Calculated properties

Q: What does r2SCAN+U give for YScCr2O6 (yttrium scandium chromium oxide) (R3)?
A: The energy separation to the next valence band of the same spin is 0.04 eV.